crystal, case, functional, remark, result
V_N near the Si3N4/Al0.25Ga0.75N interface on the polar faces of Al0.25Ga0.75N, "Al0.25Ga0.75N(0001) metal face/a-Si3N4 interface 1, 1.2 Å into the Si3N4", TASK, one site in one model; one charge is only metastable; the glass itself may hold the carrier; the same calculation in HSE06 missed its lab check, "Et − Ev (+3/+1), Al0.25Ga0.75N 0.48 eV; Et − Ev (+2/+1), Al0.25Ga0.75N 0.15 eV"
"S-for-N substitution at a threefold N bonded to three Ga, close to the interface between SiO2 and the polar faces of Al0.25Ga0.75N", "distance from interface 2 1.1 Å, within Al0.25Ga0.75N, (000-1) N-face in contact with SiO2", r2SCAN meta-GGA, one site in one model; the defect moves or rebonds away from this site; the same calculation in HSE06 missed its lab check, "Et − Ev (+2/0), Al0.25Ga0.75N 0.60 eV"
interstitial O near the Al2O3/Al0.25Ga0.75N(0001) interface, "at 3.8 Å from interface 1 into amorphous Al2O3 (Al0.25Ga0.75N (0001), Ga face, against Al2O3), q = 0: bonded to 2 Al + 1 O, q = -2: bonded to 3 Al", HSE06 hybrid DFT, one site in one model; a metastable level; this method missed its lab check, "Et − Ev (0/-1), Al0.25Ga0.75N 1.74 eV; Ec − E(0/-1), Al0.25Ga0.75N 1.98 eV; thermodynamic charge-state transition energy (0/-1) measured from the valence band top of amorphous Al2O3 2.27 eV; (0/-1) charge transition level below the CBM of amorphous Al2O3 3.17 eV; Et − Ev (-1/-2), Al0.25Ga0.75N 1.40 eV; Ec − E(-1/-2), Al0.25Ga0.75N 2.32 eV"
missing aluminum atom near the interface of Al0.25Ga0.75N coherently grown on GaN(0001), "1.0 Å into Al0.25Ga0.75N from interface 2, the N-polarity (000-1) surface of GaN adjoining Al0.25Ga0.75N, 4 N first neighbours", HSE06 hybrid DFT, one site in one model; the defect moves or rebonds away from this site; this method missed its lab check, "Et − Ev (+3/0), Al0.25Ga0.75N 1.07 eV; Ec − E(+3/0), Al0.25Ga0.75N 2.64 eV"